Simulation summary

Q: What does transition-state theory on rev-vdW-DF2//r²SCAN+rVV10 give for the reaction AsH3(g) → AsH2* + H* (dissociative adsorption) at the two atoms of one dimer (bare Si and bare Si) on clean Si(001)-(2×1) surface with one Ge substituted just below the reaction site (in-plane supercell area 2.36 nm²) (remark: r2SCAN+rVV10 missed its lab check on barriers)?
A: The lg(k/s⁻¹), adsorbed state → TS, at 800 °C is 10.3 and the lg(k/s⁻¹), adsorbed state → TS, at 1000 °C is 10.7.

Task: estimate the r²SCAN+rVV10//rev-vdW-DF2 result for the elementary step CH2NH2* + * → CH2* + NH2* on W(110) (remark: not checked against measurements).
Answer: reaction energy with each species adsorbed separately -1.18 eV

Task: estimate the HSEsol result for Cd_Si in alpha-quartz silica in No. 154 (ground-state structure at each charge state q) (remark: the supercell may bias an open shell's anisotropy; not checked against measurements).
Answer: rate of change of the formation energy with equibiaxial tensile strain in (001), charge -1, Fermi level at the top of the valence band -113 meV/%, strain sensitivity of the defect formation energy under [100] uniaxial tensile stress, signed minimum over orientations (q = -1, Fermi level at VBM) -79 meV/% and maximum strain derivative of the defect formation energy over orientations, uniaxial tension along [100], charge state -1, Fermi level at the VBM 5 meV/%

Task: estimate the rev-vdW-DF2 result for the bond scission step MoNF* → MoF* + N* on the Mo/N-terminated (001) facet of β-Mo2N (remark: this method missed its lab check; the surface itself rearranges).
Answer: transition-state energy relative to the adsorbed reactant 0.98 eV

Task: estimate the CCSD(T)//ωB97X-D3(BJ) result for the gas-phase ion-pair formation e⁻ + SiCl2(SMe2) → SiCl2⁻ + Me2S⁺ + e⁻ (remark: not checked against measurements).
Answer: thermochemical threshold E_th(0 K) 8.18 eV

Task: estimate the optB88-vdW on rev-vdW-DF2 geometries result for an ordered monolayer of the phosphonic acid C12H27O3P (R-PO(OH)2 → RPO3H* + ½ H2, R = dodecyl) on pristine (110) facet of Mo (Γ = 4.77 molecules nm⁻², 1/cell) (remark: not checked against measurements).
Answer: per-molecule reaction energy ΔE_r (from the uncoated surface and gaseous reactant, ΔE_r < 0 favorable) -4.31 eV

Task: estimate the r²SCAN-D4//ωB97X-D3(BJ) result for O atom loss from gaseous SbOF2 to form SbF2 (remark: not checked against measurements).
Answer: energy required to break the bond at T = 0 K 3.34 eV

Q: What does DFT-r2SCAN give for an O atom (bonded to 1 In and 3 Zn; 2.49 Å from the defect) at interstitial H (charge -1; as H on metal; nearest metals Zn at 1.6 Å, Zn at 1.8 Å, Zn at 1.8 Å, Zn at 2.5 Å and Zn at 3.3 Å) in amorphous In-Zn oxide (In:Zn = 1:3) (remark: not checked against measurements; a learned potential made the glass; usually not the lowest form at this charge; without the cell's charged background, about 0.2 eV higher per unit of positive charge; with the core hole its sign may differ)?
A: The initial-state oxygen 1s core-electron binding energy minus its mean value in the film without defects is 0.01 eV and the O 1s binding energy shift in the initial-state approximation, relative to the same atom without the defect is -0.45 eV.

Q: What does r²SCAN+rVV10 give for polar orthorhombic (Pca21) HfO2 with In on 12.5% of the cation sites and Nb on 12.5% of the cation sites (fully relaxed, single Hf24In4Nb4O64 SQS)?
A: The average AIM (Bader) charge of In is 2.03 e, the average AIM (Bader) charge of Hf is 2.73 e, the average AIM (Bader) charge of Nb is 2.88 e and the average AIM (Bader) charge of O is -1.33 e.

Q: What does transition-state theory on HSE06-D3(BJ)//r²SCAN+rVV10 give for Si3H8 adsorbed on amorphous Al2O3 with 7.2 OH/nm² (in-plane cell area 1.11 nm²) (remark: not checked against measurements; includes a surface proton's move; one patch of a glass that a learned potential made; the slab has a lower form)?
A: The Arrhenius E_a for molecular desorption at 250 °C is 0.89 eV, the log10 of the rate coefficient for molecular desorption in s⁻¹ at 150 °C is 6.6, the log10 of the rate coefficient for molecular desorption in s⁻¹ at 250 °C is 8.7, the log10 of the rate coefficient for molecular desorption in s⁻¹ at 350 °C is 10.1 and the log10 of the rate coefficient for molecular desorption in s⁻¹ at 450 °C is 11.0.

Task: estimate the r²SCAN-D4/SMD//B3LYP-D4 result for the aqueous cleavage of the W-O bond of WO2(OH)-OWO2OH (a cluster model of WO3) by OH⁻ (3 further explicit waters, etchant at 1 mol/L, hydrolysis) (remark: this method missed its lab check; includes the metal's uptake of water; the metal may hold too few waters; forms with a further bridge, which can be much lower, were left out).
Answer: ΔG_RC relative to isolated reactants (T = 25 °C) -122.8 kJ/mol, Gibbs free energy of activation for W–O bond cleavage at 25 °C relative to the separated reactants -86.0 kJ/mol and ΔG_PC relative to isolated reactants (T = 25 °C) -95.6 kJ/mol

Q: What does DFT-PBEsol give for wurtzite AlN with Mg on 25% of the cation sites and Zr on 25% of the cation sites (stress-free, one quasi-random Al24Mg12Zr12N48 cell, single domain) (remark: the same calculation in r2SCAN+rVV10 missed its lab check)?
A: The piezoelectric strain constant d33 is 65.0 pm/V, the piezoelectric strain constant d31 is -22.8 pm/V, the piezoelectric strain constant d15 is -2.9 pm/V and the substrate-clamped piezoelectric response d33,f along c is 24.65 pm/V.